| Compound | Case | Theory | Remark | Lower bound on the transition state's imaginary frequency [cm-1] |
|---|---|---|---|---|
| β-Si3N4(0001) surface with 6.0 NH2/nm² and 6.0 NH/nm² | reaction Al-N-H* + SiH2Cl2 → Al-N-SiH2Cl* + HCl (next cycle's ligand exchange; following N-H* + AlMe3 → N-AlMe2* + CH4 and then N-AlMe2* + NH3 → N-AlMe(NH2)* + CH4 and then N-AlMe(NH2)* + NH3 → N-Al(NH2)2* + CH4; the grafted Al is bonded to one N and two NH2 of the surface), in-plane supercell area of 1.50 nm² | r²SCAN+rVV10 | so low a frequency is only rough | 19 |
| Si(100)-(2×1), with one H on each dimer atom | reaction Si-H* + Si(OEt)4 → Si-OEt* + SiH(OEt)3 (ligand's swap with surface hydrogen), 1.18 nm² cell | r²SCAN+rVV10 | so low a frequency is only rough | 30 |
| hydroxylated monoclinic ZrO2(-111), with 2.3 terminal OH, 2.3 bridging OH and 2.3 H2O per nm² | etch step *Zr + *OH + HF(g) + NH3(g) → *Zr-F + H2O(g) + NH3(g) (HF turning OH into H2O, with NH3 as the proton's relay), 1.33 nm² cell | r²SCAN+rVV10 | the saddle covers only a later part of the step | 320 |